When thermal ALD Ru on Ru(10-11) (precursor Ru(C6H6)(CHD), reactant O3) (doses: 10 Pa for 2 s then 100 Pa for 10 s, with 5 s purges, chd: 1,3-cyclohexadiene) is calculated with a mean-field microkinetic model on optB88-vdW//rev-vdW-DF2 (worse than guessing on published processes) (remark: this model missed its lab check; the model has no sink for the precursor's carbon, so any that stays limits growth; saturation is unsure, as dense layers rebuild the surface), the lower limit of the ALD temperature window (scanned from 50 to 400 °C) is 325 °C. We ran a mean-field microkinetic model on optB88-vdW//rev-vdW-DF2 (worse than guessing on published processes) on thermal ALD of Ir on Ir(100) from Ir(C2H4)2Cp, then H2 (doses: 10 Pa for 2 s then 100 Pa for 10 s, with 5 s purges) (remark: this model missed its lab check; the model has no sink for the precursor's carbon, so any that stays limits growth) and found that its lower limit of the ALD temperature window (scanned from 50 to 400 °C) is 225 °C. When plasma-free ALD of Pt metal on Pt(111) by successive pulses of Pt(CH2CHCH2)2, O2 and NH3 (doses: 10 Pa for 2 s then 100 Pa for 10 s then 100 Pa for 10 s, with 5 s purges) is calculated with a mean-field microkinetic model on optB88-vdW//rev-vdW-DF2 (worse than guessing on published processes) (remark: this model missed its lab check; the precursor already loosens a ligand as it lands; the model has no sink for the precursor's carbon, so any that stays limits growth; near this end, growth that counts as self-limited may still rise with the dose), the lower limit of the ALD temperature window (scanned from 50 to 400 °C) is 300 °C. When two-step thermal ALD of Rh on Rh(100), with a [RhCl(CO)2]2 dose followed by a HCOOH dose (doses: 10 Pa for 2 s then 100 Pa for 10 s, with 5 s purges) is calculated with a mean-field microkinetic model on rev-vdW-DF2 (worse than guessing on published processes) (remark: this model missed its lab check; the model has no sink for the precursor's carbon, so any that stays limits growth; rests on which adsorbates are assumed to crowd each other), the lower limit of the ALD temperature window (scanned from 50 to 400 °C) is 100 °C. When thermal ALD of Cu on Cu(111) from Cu(hfac)2, then O2, then NH3 (doses: 10 Pa for 2 s then 100 Pa for 10 s then 100 Pa for 10 s, with 5 s purges, hfac: hexafluoroacetylacetonate) is calculated with a mean-field microkinetic model on r²SCAN+rVV10//rev-vdW-DF2 (worse than guessing on published processes) (remark: this model missed its lab check; the precursor already loosens a ligand as it lands; the model has no sink for the precursor's carbon, so any that stays limits growth; saturation is unsure, as dense layers rebuild the surface), the lower limit of the ALD temperature window (scanned from 50 to 400 °C) is 350 °C.